First-principles data

At the DFT (PBEsol) level, the Mo monomer on Al(111) with a quarter of the first-layer atoms replaced by Pb (remark: the same calculation in r2SCAN+rVV10 missed its lab check on metal adatoms; the adatom is metastable, as it's lower once it enters or rearranges the surface; functionals disagree on its spin; the added element's arrangement is assumed) shows an adatom binding energy relative to the free atom (negative = bound) of -4.549 eV. At the ωB97X-D3(BJ) level, the transition structure for formation of Ti(CH₃)I₃ and In(CH₃)₂I via gas-phase ligand exchange of TiI₄ with In(CH₃)₃ (singlet reaction channel) shows a d(In–I) of the forming bond of 2.96 Å and a BO_Mayer(In–I) of the forming bond of 0.24. According to r2SCAN+rVV10, antipolar o-Hf₀.₅Zr₀.₅O₂ (Pbca) with 6.25% of cation sites occupied by Sc and 3.12% by W (fully relaxed Zr₁₅Hf₁₄Sc₂WO₆₄ supercell, one special quasi-random structure) has a mean qB(Sc) of 2.14 e, a mean qB(Hf) of 2.73 e, a mean qB(Zr) of 2.69 e, a mean qB(W) of 3.14 e and a mean qB(O) of -1.34 e. At the harmonic transition-state theory on rev-vdW-DF2 level, the reaction Zr(CH3O)(MeCp)2(CH3)* → Zr(CH3O)(MeCp)2* + CH3* on Si-terminated ZrSi2(021) (axes c < a < b) (remark: this method missed its lab check on barriers; only an estimate, as no saddle converged) shows a log10 of the forward rate coefficient in s⁻¹ at 200 °C of 10.9, a log10 of the forward rate coefficient in s⁻¹ at 300 °C of 11.4, a log10 of the forward rate coefficient in s⁻¹ at 400 °C of 11.8, a log10 of the site-normalized backward rate constant in s⁻¹ at unit coverages, 300 °C of 2.2 and a common logarithm of the reaction probability per molecule striking the surface from the gas at 300 °C of 0.0. According to r2SCAN+rVV10, Hf₀.₅Zr₀.₅O₂:Be (Pca2₁, 3.12% cation-site substitution, 1.56% of O sites vacant for charge balance) (epitaxially strained to the (111) plane of the polar phase at 0% biaxial strain, in its own lowest-energy orientation, single Zr₁₆Hf₁₅BeO₆₃ SQS) has an O effective coordination number of 3.2 and an average bond distance of O to its bonded neighbors of 2.106 Å. According to ωB97M-V//ωB97X-D3(BJ), the gas-phase reaction Ta(CH₃O)₂(CH₃)Cl₂ + CH₃OH → Ta(CH₃O)₃Cl₂ + CH₄ (remark: this method missed its lab check on activation energies) has a H(TS) − H(separated reactants) at 298 K on the singlet (S = 0) surface of 1.7 kJ/mol. At the optB86b-vdW level, 6-layer MoS₂ stacked AbA BcB CaC BcB CaC BcB from bottom to top (atomic planes listed from the bottom, A/B/C for anions and a/b/c for cations) (remark: not checked against measurements) shows a vertical distance between the adjacent surface atomic planes of layers 1 and 2, counted from the bottom of 3.037 Å, a vertical distance between the adjacent surface atomic planes of layers 2 and 3, counted from the bottom of 3.035 Å, a vertical distance between the adjacent surface atomic planes of layers 3 and 4, counted from the bottom of 3.036 Å, a vertical distance between the adjacent surface atomic planes of layers 4 and 5, counted from the bottom of 3.036 Å and a vertical distance between the adjacent surface atomic planes of layers 5 and 6, counted from the bottom of 3.037 Å. According to detailed balance with unit sticking on r2SCAN+rVV10//rev-vdW-DF2, cyclo[CH2CH2CH2CH2CH2CH2] adsorbed on Si/Ti-terminated Ti5Si3(0001) (remark: the same calculation in rev-vdW-DF2 missed its lab check on binding energies; run without spin, with rev-vdW-DF2's change with spin added; the program warned about an electronic state) has a log10 k_des(200 °C) in s⁻¹ of 8.1, a log10 k_des(300 °C) in s⁻¹ of 9.3 and a log10 k_des(400 °C) in s⁻¹ of 10.2. At the LAK on r2SCAN geometries level, an H atom (of a hydroxyl; nearest O at 0.971 and 2.03 Å; its O has Zn at 2.01 Å (which has 5 O), Zn at 2.01 Å (4 O), Zn at 2.02 Å (4 O)) at interstitial H (charge +1; as a hydroxyl; nearest metals Zn at 2.2 Å, Zn at 2.4 Å, Zn at 2.4 Å, Zn at 2.5 Å and Zn at 3.2 Å) in amorphous In-Ga-Zn oxide (In:Ga:Zn = 2:1:3) (remark: such values missed their lab check, which had only other elements; a learned potential made the glass; includes a lasting rearrangement of the glass) shows a ²H quadrupole coupling C_Q (eQV_zz/h) of 0.280 MHz and an EFG asymmetry parameter η of 0.02. At the DFT (r2SCAN) level, osmium (Os) (space group No. 194) (tensile axis ∥ [101̄0], all other σij = 0) (remark: past the first instability in r2SCAN) shows a lateral strain ε_lat parallel to [1̄21̄0] at 15% axial extension of -1.8 %, a lateral strain ε_lat parallel to [1̄21̄0] at 17.5% axial extension of -1.9 % and a lateral strain ε_lat parallel to [1̄21̄0] at 20% axial extension of -1.9 %. At the DFT (r2SCAN) level, an In atom (bonded to 5 O; to 6 O without the defect; 3.85 Å from the defect) at an O vacancy (charge +2; the missing O was bonded to 3 In; nearest metals In at 2.2 Å, In at 2.3 Å, In at 2.4 Å, Ga at 3.6 Å and Ga at 3.8 Å) in amorphous In-Ga mixed oxide with a molar In-to-Ga ratio of 3:1 (remark: not checked against measurements; a learned potential made the glass; includes a lasting rearrangement of the glass; without the cell's charged background, about 0.2 eV higher per unit of positive charge; with the core hole its sign may differ) shows an In 1s binding energy shift without final-state effects, relative to the In average in the defect-free film of 0.77 eV and a defect-induced initial-state shift in the In 1s binding energy of the same atom of 0.37 eV. At the DFT (r2SCAN) level, an O atom (bonded to 2 Ga and 1 Zn; 3.49 Å from the defect) at interstitial H (charge +1; as a hydroxyl; nearest metals Ga at 2.4 Å, Ga at 2.5 Å, Zn at 2.8 Å, Zn at 2.8 Å and Ga at 3.0 Å) in amorphous Ga-Zn mixed oxide with a molar Ga-to-Zn ratio of 1:1 (remark: such values missed their lab check; a learned potential made the glass) shows a ¹⁷O QCC (C_Q) of 5.47 MHz and an EFG asymmetry parameter η of 0.23. According to RPBE//r2SCAN+rVV10, the reaction O-H* + O-AlMe(OiPr)* → (O)2Al(OiPr)* + CH4 (later ligand exchange; following O-H* + AlMe2(OiPr) → O-AlMe(OiPr)* + CH4; the grafted Al is bonded to one O and one OH of the surface) on (101)-oriented alpha-cristobalite SiO₂ with a silanol number of 4.9 OH/nm2 (all single silanols) (calculated in a cell of 1.63 square nanometers) (remark: r2SCAN+rVV10 missed its lab check on barriers) has an energy barrier of 0.79 eV and a ΔE‡_rev (adsorbed products → TS) of 1.55 eV. According to r2SCAN ΔSCF on r2SCAN+rVV10 geometries, an N atom (bonded to O and Co, and to 2 Ru of the surface) of intact adsorbed Co(CO)3(NO) on clean Ru(0001) surface (surface coverage 0.99 nm⁻²) (remark: not checked against measurements; partly dissociated, with a bond stretched by over 18%) has a N 1s BE shift (adsorbate-free surface WF added, ref. N bound to O and Co in Co(CO)₃(NO) gas) of -4.60 eV, an initial-state part of the N 1s shift (relative to N bonded to O and Co in gaseous Co(CO)3(NO), after adding the adsorbate-free surface's work function) of -1.38 eV and a final-state (screening) part of the N 1s shift (relative to N bonded to O and Co in gaseous Co(CO)3(NO), after adding the adsorbate-free surface's work function) of -3.22 eV. At the HISS level, interstitial H near the interfaces of the ZrO₂/SiO₂/Si(001) structure (0.3 Å into the amorphous SiO2 from interface 4, the lower (001) face of Si against SiO2, bonded to 1 O at charge +1, bonded to 1 Si at charge -1, Fermi level at the VBM of Si, against H2 molecules) (remark: one site in one model; not checked against measurements) shows a formation energy for a defect charge of 0 of 1.75 eV. According to r2SCAN-D4//ωB97X-D3(BJ), the exchange reaction AlH(CH₃)₂(g) + SnCl₄(g) → AlH(CH₃)Cl(g) + Sn(CH₃)Cl₃(g) (remark: not checked against measurements) has a H(TS) − H(separated reactants) at 298 K on the singlet (S = 0) surface of -9.2 kJ/mol. At the hybrid DFT (HSE06) level, the O–H complex (Oᵢ–Hᵢ) in cubic yttrium sesquioxide (space group No. 206) (charge 0, spin 1/2, about C1 symmetry, nucleus: Y with 6 O at 2.25 to 2.30 Å, 4.18 Å from the atom with the most spin) (remark: this charge is never the stable one) shows a N↑ − N↓ in the atom's Voronoi cell of 0.004 electrons, a p-orbital spin population in the atom's PAW sphere of 0.007 electrons, an atomic d spin population ρd (PAW sphere) of 0.004 electrons and a Nf↑ − Nf↓ in the atom's PAW sphere of 0.002 electrons. According to r2SCAN ΔSCF on HSE06 geometries, a Hf atom (bonded to 5 O at 1.90 to 2.12 Å; 2.2 Å from the defect's centre; 1.6 Å into the amorphous HfO2 from the interface) at an O vacancy (charge +2; 0.5 Å into the amorphous In3GaZn2O8 from the interface) in a stack of amorphous HfO2 on amorphous In3GaZn2O8 (remark: atoms' shifts narrowly missed their lab check; one small model of the interface; includes a wider rearrangement of the stack; the frozen core made Hf's shifts 21% too large in test molecules) has a core-level shift (CLS) of Hf 4f from its mean binding energy inside the pristine (defect-free) amorphous HfO₂ of 0.25 eV. According to rev-vdW-DF2, the band of the Si-O stretch of OH bonded to Si (mixed with the bend of OH bonded to two Zn; one mode per cell) at the reacting site after the step O-SiH2(NEt2)* + H2O → O-SiH2(OH)* + HNEt2 (earlier: SiH2(NEt2)2 binds at O-H and loses NEt2 as HNEt2) on InGaZnO₄ (amorphous, surface OH: 6.9 nm⁻²) (cell covering 1.2 square nanometres) (remark: such values missed their lab check in r2SCAN+rVV10; one small patch, and a learned potential made the glass; the product may have lower forms) has an ω_harm of 899 cm-1. At the r2SCAN+rVV10 level, an antiparallel bilayer of MgBr2 on SnSe2 with its upper layer shifted 5/6 of the cell's long diagonal from AbC CbA stacking (commensurate cell strained to a common lattice, A/B/C lettering from the lowest plane up, upper case for anions, AbC AcB at a shift of 1/3) (remark: not checked against measurements) shows a stacking energy with respect to AbC AcB of 37.30 meV per unit cell, an interlayer separation measured between the facing planes of atoms of 3.649 Å and an electrostatic potential offset between vacuum plateaus (top minus bottom) of 67.7 mV. At the DFT (r2SCAN) level, O_i point defect near the interface of a-Al₂O₃ on a-InGaZnO₄ (site in a-InGaZnO₄ at 4.4 Å from interface no. 1, bound to 2 O in the +2 state and to 2 Ga plus 1 Zn in the -2 state) (remark: one site in one model; includes a wider rearrangement of the stack; the defect moves or rebonds away from this site; not converged with the cell's size; the same calculation in HSE06 missed its lab check) shows a Hubbard U of the defect level, U_eff, with q = -1 as the middle charge state of 0.00 eV. At the ωB97X-D3(BJ) level, an intermediate of the gas-phase ligand exchange Rh(acac)(cod) + Al(CH3)2Cl → Rh(cod)Cl + Al(acac)(CH3)2 (singlet, with both the old and the new bonds; acac: acetylacetonate, cod: 1,5-cyclooctadiene) shows an Al-O internuclear distance for the bond formed in going from reactants to products of 1.81 Å and an Al-O Mayer bond order (bond formed by the reaction) of 0.69. At the DFT (r2SCAN) level, a regular As-As bond with added S near the interface of Al₂O₃ on As-terminated In₀.₅Ga₀.₅As(001) (at a depth of 1.2 Å in In₀.₅Ga₀.₅As, measured from interface 1 between its upper As-terminated (001) face and Al₂O₃) (remark: one site in one model; the passivant doesn't stay bonded at the defect; includes a wider rearrangement of the stack; the same calculation in HSE06 missed its lab check) shows a +1/0 trap level above the In₀.₅Ga₀.₅As valence band edge of 0.01 eV. According to ωB97M-V//ωB97X-D3(BJ), gaseous AsMe(tBu) (name: (tert-butyl)(methyl)arsenic) (remark: not checked against measurements) has an adiabatic ionisation potential (AIP) of 7.27 eV.